Calculated properties

According to r²SCAN+U, the (22-1) surface of VSiO3 (C2/c) has an ionization potential of 4.37 eV.
According to r²SCAN+rVV10, GaHF4 (Imma) has a formation energy of -2.42 eV per atom.
At the HSE06 hybrid DFT level, CuV3O8 (copper vanadium oxide) (P-1) shows a theoretical least direct gap of 2.59 eV.
According to r²SCAN+rVV10, Rh5As2 (rhodium arsenide) (P4/nmm) has a volume of 15.0 Å³ per atom.
According to r2SCAN meta-GGA, the (1 0 0) face of t-sodium thioantimonate has a surface energy of 0.28 J/m².
According to r2SCAN meta-GGA, Cu2VO5 (copper vanadium oxide) (P-3m1) (remark: the magnetic order is undecided) has a net magnetic moment of 0.12 μB per atom.
At the r2SCAN meta-GGA level, Cr2V3N3 (I4/mmm) shows a theoretical band gap of 0.00 eV.
At the r2SCAN meta-GGA level, In2B (indium boride) (C2) shows a volume of 20.9 Å³ per atom.
According to HSE06 hybrid DFT, CaCr2Te4 (calcium chromium telluride) (Fd-3m) has a theoretical least direct gap of 1.41 eV.
According to r2SCAN meta-GGA, MnAlB (manganese aluminum boride) (C2/m) has a volume of 10.4 Å³ per atom.
According to r²SCAN+rVV10, the (10-11) face of ordered SnTe0.5S0.5 (R-3m) (remark: perhaps lowered by a distortion) has a surface energy of 0.28 J/m².
At the DFT-LDA level, TiV4W3 intermetallic (P-4m2) shows a bulk modulus of 238 GPa.
According to r²SCAN+rVV10, half-Heusler CoVSb has a density of 7.93 g/cm³, an energy above competing phases of 53 meV/atom, a cohesive energy of 4.43 eV/atom and a states at Fermi level of 0.97 per eV per atom.
According to r²SCAN+rVV10, Cu2Sn2O5 (P1) has a formation energy of -1.42 eV per atom.
At the r2SCAN meta-GGA level, Ta11Au2C9 (R3m) shows a density of 15.09 g/cm³, an energy above competing phases of 17 meV/atom, a cohesive energy of 8.04 eV/atom and a states at Fermi level of 0.34 per eV per atom.
At the r²SCAN+rVV10 level, yttrium(III) selenide (P4_2/nmc) shows a density of 5.47 g/cm³ and a cohesive energy of 5.52 eV/atom. Measurements on Y2Se3 (Fddd) find a density of 5.13 g/cm³.
According to HSE06 hybrid DFT, BiSbCl8 (P2) has a theoretical least direct gap of 2.48 eV.
At the r2SCAN meta-GGA level, Sr2AlIrS5 (strontium aluminum iridium sulfide) (P2_1/c) shows a net magnetic moment of 0.00 μB per atom.
At the r2SCAN meta-GGA level, BaYCuO3 (Pnma) shows a volume of 16.7 Å³ per atom.
According to r2SCAN meta-GGA, TiCa2GeO6 (P2_1/c) has a volume of 10.8 Å³ per atom.
According to r2SCAN meta-GGA, BaIn2ZrSe6 (barium indium zirconium selenide) (P-1) has a formation energy of -1.25 eV per atom.
At the r2SCAN meta-GGA level, Fe2YCAs (Cmcm) shows a net magnetic moment of 0.00 μB per atom.
According to r2SCAN meta-GGA, LaMnN2 (lanthanum manganese nitride) (C2) has a density of 6.20 g/cm³, an energy above competing phases of 19 meV/atom and a cohesive energy of 5.31 eV/atom.
At the r2SCAN meta-GGA level, ScFe2Ge (P63/mmc) shows a net magnetic moment of 1.07 μB per atom.